When the ferroelectric orthorhombic zirconia (100) surface (thickness t = 8.0 Å) is calculated with PBE, the average nearest-neighbor distance ⟨dNN⟩ is 2.017 Å, the film thickness t from the outermost nuclear positions is 7.388 Å and the shortest interatomic distance d_min is 1.988 Å.